[DFT-r2SCAN] an O vacancy near the interface of Hf0.5Zr0.5O2/SiO2 on Si(001), 1.0 Å into the amorphous SiO2 from interface 4, the lower (001) face of Si against SiO2, at a site bonded to 2 Si (remark: one site in one model; shallow levels aren't counted): thermodynamically stable charge state across the entire band gap of Si = 0.00 e
[DFT-HSE06] nitrogen vacancy near the Si2N2O/Si(001) interface, 3-coordinated site (all Si) in amorphous Si2N2O, 1.4 Å away from interface 1 (remark: one site in one model; shallow levels aren't counted): thermodynamically stable charge state across the entire band gap of Si = 1 e
[TASK] Si vacancy defect near the (001) Si/Si4O5N2 interface, 0.6 Å from interface 2 into the Si, bonds to 2 O and 2 Si (remark: one site in one model; shallow levels aren't counted; includes a wider rearrangement of the stack): thermodynamically stable charge state across the entire band gap of Si = 0.00 e
[DFT-r2SCAN] Si vacancy defect near the (001) Si/Al2O3 interface, 1.8 Å into the Si from interface 2, the lower (001) face of Si against Al2O3, at a site bonded to 4 Si (remark: one site in one model; shallow levels aren't counted; the defect moves or rebonds away from this site; includes a wider rearrangement of the stack): thermodynamically stable charge state across the entire band gap of Si = 0.00 e